DFT results

| compound | system | theory | remark | classical capture barrier from the configuration-coordinate curves (hole capture at charge -2) [eV] |
|---|---|---|---|---|
| β-Ga2O3 | C_O-V_O pair, on the O site with 3 Ga neighbours at a mean 1.91 Å and the O site with 4 Ga neighbours at a mean 2.01 Å, net spin 1 μB at charge -1 and 0 μB at charge -2, in a metastable form at charge -2 | r²SCAN | one charge is never the lowest (negative U); the host also self-traps holes; from an extrapolated curve; such barriers missed their lab check, and real ones can be far lower | 1.63 |